Simulation summary

| formula | symmetry | theory | result |
|---|---|---|---|
| monoclinic IrSe₂F | C2/m, no. 12 | r²SCAN shifted to the HSE06 gap | index of refraction along b at a wavelength of 589 nm 2.77; n at 589 nm along the indicatrix axis 46° from the crystallographic c axis 3.86; refractive index at 589 nm for light polarized at 41° to a 4.82 |
| trigonal Y₃AsSe₂ | P-3m1, no. 164 | r2SCAN | number of electrons in occupied 4d states per Y atom 2.1; number of electrons in occupied 4s states per As atom 1.5; band center ε_4s − EF of occupied As states -11.53 eV; number of electrons in occupied 4p states per As atom 3.9; band center ε_4p − EF of occupied As states -3.40 eV; number of electrons in occupied 4p states per Se atom 4.6 |
| rhombohedral WMnO₃ | R-3, no. 148 | r²SCAN+U | shear modulus of elasticity 49.8 GPa; Young's modulus 136 GPa; Poisson's ratio 0.36; density 8.10 g/cm³; bulk modulus (K) 161 GPa; elastic anisotropy index Aᵁ 0.25 |
| monoclinic ZnMn₂P₂O₈ | C2/c, no. 15 | r²SCAN+U | magnetization M 0.00 μB per atom |
| La2Rh2Zn15 | R-3m | r2SCAN | intraband plasma frequency 3.37 eV; rms Fermi velocity ⟨v_F²⟩^(1/2) 4.43 ×10⁵ m/s; resistivity–mean free path product (ρλ) 20.8 ×10⁻¹⁶ Ω m²; lowest Drude plasma frequency 2.94 eV; largest intraband plasma frequency 4.11 eV; ρλ product along the best axis 15.4 ×10⁻¹⁶ Ω m² |
| CsAg2BiS3 | P21/c | r²SCAN+rVV10 | magnitude of e²qQ/h at the Bi site 49.0 MHz; highest nuclear quadrupole resonance frequency of bismuth 7.89 MHz |
| tetragonal ZnTiZr₄ | P4/mmm, no. 123 | r2SCAN | incompressibility 97 GPa |
| cubic SnRhFeTi | F-43m, no. 216 | r2SCAN | imaginary dielectric function ε2 (interband only) at 3 eV 17; imaginary dielectric function ε2 (interband only) at 5 eV 10 |